Computed values

At the r²SCAN+U level, ZnInMoF6 (space group P312) (at 300 K) shows a lattice thermal conductivity of 0.94 W/mK, an isotopically pure lattice thermal conductivity of 0.94 W/mK, a lattice thermal conductivity at a grain size of 100 nm of 0.89 W/mK, a lattice thermal diffusivity (D_lat) of 0.44 mm²/s, a volumetric heat capacity at constant volume of 2.12 MJ/(m³ K) and an anharmonic phonon linewidth as a percentage of phonon frequency (weighted by heat capacity) of 6.3.
According to r²SCAN, Be2(BO3)(OH) (space group Pbca) has a phonon cutoff frequency of 3600 cm-1, a mean phonon frequency of 785 cm-1, a Debye characteristic temperature from the first moment of the phonon spectrum of 1506 K, a maximum phonon gap of 2057 cm-1, a zero-point energy of 146.0 meV atom⁻¹ and a specific heat capacity at constant volume c_V (T = 298 K) of 1.02 J/(g K).
At the r²SCAN+rVV10 level, AgAlGeSe4 (space group I-4) shows an average on-site force constant of Ag of 54 N/m, an average on-site force constant of Al of 172 N/m, an average on-site force constant of Ge of 209 N/m and an average on-site force constant of Se of 133 N/m.
At the HSE06 level, orthorhombic Li2NiO2 shows an ε_∞ of 3.73, a refractive index n of 1.93, a birefringence of 0.269, a reflectance in the transparent region below the gap of 0.101 and an electronic polarisability of 5.25 Å³ per formula unit.
At the PBEsol level, awaruite (FeNi3) shows a room-temperature resistivity of 2.0 μΩ cm.
According to r²SCAN, Sc3AlO (space group Pm-3m) has a TCR at 300 K of 0.40 % per K, a ρ(77 K) of 3.1 μΩ cm, a resistivity of a 8 nm nanowire along the most favorable of the three axes at 300 K of 50 μΩ cm, a 300 K current-weighted mean free path of conduction electrons of 4.6 nm, a τ_Drude (300 K) of 11 fs and a κ_el at 300 K from the Wiedemann–Franz relation of 23 W/mK.
According to r²SCAN + spin-orbit coupling, holes in TlAlO2 (space group Fd-3m) has a thermopower at 300 K for a doping level of 1e+18 cm⁻³ of 766 μV K⁻¹, a thermopower at 300 K for a doping level of 1e+19 cm⁻³ of 567 μV K⁻¹, a thermopower at 300 K for a doping level of 1e+20 cm⁻³ of 369 μV K⁻¹ and a thermopower at 300 K for a doping level of 1e+21 cm⁻³ of 172 μV K⁻¹.
According to r²SCAN+rVV10, C4H6CdClN2O4P (space group P-1) has a F_vib(50 K) of 173 meV atom⁻¹, a F_vib(100 K) of 171 meV atom⁻¹, a F_vib(200 K) of 164 meV atom⁻¹, a F_vib(298 K) of 152 meV atom⁻¹, a F_vib(600 K) of 93 meV atom⁻¹ and a F_vib(1000 K) of -27 meV atom⁻¹.
According to r²SCAN+U, AgFeF5 (space group C2/c) (remark: without LO-TO splitting) has a highest optical phonon frequency at Γ of 585 cm-1.
According to r²SCAN+U, perovskite lutetium chromite (at a temperature of 600 K) has a median heat-carrier MFP of 33 nm, a median speed of heat-carrying phonons of 3.0 km s⁻¹ and a median phonon scattering time for heat-carrying modes of 8.9 ps.
According to r²SCAN, TmWO4Cl (space group P-1) has a specific heat capacity at constant volume c_V (T = 298 K) of 0.303 J/(g K).
According to r²SCAN+rVV10, BaMg2BiSb (space group P3m1) (at 600 K) has a frequency at 50% cumulative lattice thermal conductivity of 44 cm-1 and a frequency at 90% cumulative lattice thermal conductivity of 78 cm-1.
At the r²SCAN+rVV10 level, Cr2Te2BrCl (space group Pmm2) (at a temperature of 300 K) shows a median group velocity of heat-carrying phonons along the direction of lowest thermal conductivity of 1.2 km s⁻¹ and a median phonon lifetime (heat-carrying modes, minimum-κ direction) of 74 ps.
According to r²SCAN+rVV10, SrGa2Te4 (space group Cccm) (at a temperature of 300 K) has a median heat-carrier MFP of 27 nm, a median speed of heat-carrying phonons of 1.6 km s⁻¹ and a median phonon scattering time for heat-carrying modes of 15 ps.
At the r²SCAN level, Ba2VN3 (space group Cmce) shows a theoretical VBM–CBM gap of 1.78 eV.
At the r²SCAN+U level, GaCrTeO6 (space group P42nm) (at 300 K) shows a frequency at 50% cumulative lattice thermal conductivity of 92 cm-1 and a frequency at 90% cumulative lattice thermal conductivity of 187 cm-1.
According to r²SCAN+rVV10, ordered Ba3As0.5P1.5 (space group R3) has an average Ba vibrational frequency ω_av of 77 cm-1, an average As vibrational frequency ω_av of 111 cm-1 and an average P vibrational frequency ω_av of 182 cm-1.
According to r²SCAN + spin-orbit coupling, SrSnS3 (space group Pnma) (remark: The undoped crystal's own electrons and holes change the coefficient by 10 μV/K or more up to 10¹⁸ per cm³ at 900 K, and the second set's often at heavier doping and lower temperature too. Those values hang on the gap, and on giving electrons and holes the same relaxation time. r2SCAN usually makes a gap too narrow. HSE06 gives these bands a gap of 1.61 eV) has an a-axis electrical conductivity per relaxation time σ/τ of the undoped material at 600 K of 0.00020 ×10¹⁸ per Ω m s, an a-axis electrical conductivity per relaxation time σ/τ of the undoped material at 900 K of 0.012 ×10¹⁸ per Ω m s, a σ_bb/τ at zero doping and T = 600 K of 0.00046 ×10¹⁸ per Ω m s, a σ_bb/τ at zero doping and T = 900 K of 0.028 ×10¹⁸ per Ω m s, an intrinsic σ/τ along c at 600 K of 6.4e-05 ×10¹⁸ per Ω m s and an intrinsic σ/τ along c at 900 K of 0.0036 ×10¹⁸ per Ω m s.
According to HSE06, the 3d5/2 core orbital of germanium in alpha-germanium selenide has a core-level-to-VBM binding energy difference of 29.25 eV.
According to r²SCAN+U, GaMoO3 (space group C2/c) has a one-dimensional r.m.s. amplitude of vibration of gallium atoms at 0 K of 0.037 Å, a one-dimensional r.m.s. amplitude of vibration of molybdenum atoms at 0 K of 0.033 Å and a one-dimensional r.m.s. amplitude of vibration of oxygen atoms at 0 K of 0.056 Å.
At the HSE06 level, HgZnS2 (space group Pmc21) shows an ε_∞ of 6.17, a refractive index n of 2.48, a birefringence of 0.054, a reflectance in the transparent region below the gap of 0.182 and an electronic polarisability of 13.6 Å³ per formula unit.
According to r²SCAN + spin-orbit coupling, n-type conduction in ordered BeSe0.5S0.5 (space group I-42d) has a thermopower at 600 K for a doping level of 1e+18 cm⁻³ of -559 μV K⁻¹, a thermopower at 600 K for a doping level of 1e+19 cm⁻³ of -362 μV K⁻¹, a thermopower at 600 K for a doping level of 1e+20 cm⁻³ of -176 μV K⁻¹ and a thermopower at 600 K for a doping level of 1e+21 cm⁻³ of -50 μV K⁻¹.
At the r²SCAN + spin-orbit coupling level, p-type carriers in cesium metavanadate (space group Pbcm) (remark: The holes are so heavy that they may hop rather than move in bands, which the calculation assumes) shows a thermopower at 900 K for a doping level of 1e+18 cm⁻³ of 873 μV K⁻¹, a thermopower at 900 K for a doping level of 1e+19 cm⁻³ of 675 μV K⁻¹, a thermopower at 900 K for a doping level of 1e+20 cm⁻³ of 476 μV K⁻¹ and a thermopower at 900 K for a doping level of 1e+21 cm⁻³ of 276 μV K⁻¹.
According to r²SCAN, Nb10Si6C (space group P-31m) has an average linear thermal expansion coefficient at 300 K of 6.3 ppm/°C, a mean CLTE, 300 K to 1000 K of 6.9 ppm/°C, a fully quasi-harmonic thermal expansion coefficient at 300 K of 6.5 ppm/°C, a Gruneisen constant at 300 K of 1.65, a thermal pressure coefficient γ_V at 300 K of 3.9 MPa/K and a ΔV_ZP/V_static of 0.39 % of volume.
At the r²SCAN+U level, Ba2VO3F (space group Pmmn) shows an average on-site force constant of Ba of 118 N/m, an average on-site force constant of V of 312 N/m, an average on-site force constant of O of 148 N/m and an average on-site force constant of F of 39 N/m.
At the r²SCAN level, BaH2SiP4O14 (space group P-1) (remark: without LO-TO splitting) shows a highest optical phonon frequency at Γ of 2732 cm-1.
At the r²SCAN level, BaBiO(AsO4) (space group P-1) (at a temperature of 300 K) shows a phonon frequency below which 50% of the heat is carried for a grain size of 100 nm of 42 cm-1 and a phonon frequency below which 90% of the heat is carried for a grain size of 100 nm of 347 cm-1.
At the r²SCAN level, ordered In0.5Al0.5N (space group I-42d) shows a maximum Pockels coefficient r_max of 0.84 pm/V, a maximum n³r of 11.1 pm/V and a maximum n³r/ε with ε along the applied field of 1.10 pm/V.
According to HSE06 + spin-orbit coupling, p-type carriers in Ag3ZrF7 (space group Cm) (remark: The holes are so heavy that they may hop rather than move in bands, which the calculation assumes) has a thermopower at 600 K for a doping level of 1e+18 cm⁻³ of 852 μV K⁻¹, a thermopower at 600 K for a doping level of 1e+19 cm⁻³ of 654 μV K⁻¹, a thermopower at 600 K for a doping level of 1e+20 cm⁻³ of 456 μV K⁻¹ and a thermopower at 600 K for a doping level of 1e+21 cm⁻³ of 256 μV K⁻¹.
At the r²SCAN + spin-orbit coupling level, electrons in Rb2Hg2PdCl8 (space group C2/m) shows a thermopower at 900 K for a doping level of 1e+18 cm⁻³ of -743 μV K⁻¹, a thermopower at 900 K for a doping level of 1e+19 cm⁻³ of -544 μV K⁻¹, a thermopower at 900 K for a doping level of 1e+20 cm⁻³ of -345 μV K⁻¹ and a thermopower at 900 K for a doping level of 1e+21 cm⁻³ of -134 μV K⁻¹.
At the HSE06 + spin-orbit coupling level, n-type conduction in Cu2MgGeSe4 (space group I-42m) shows a thermopower at 300 K for a doping level of 1e+18 cm⁻³ of -249 μV K⁻¹, a thermopower at 300 K for a doping level of 1e+19 cm⁻³ of -93 μV K⁻¹ and a thermopower at 300 K for a doping level of 1e+20 cm⁻³ of -51 μV K⁻¹.
According to r²SCAN, Ba7Sn(BO3)6 (space group R-3) has an enthalpy of formation of -2.92 eV atom⁻¹.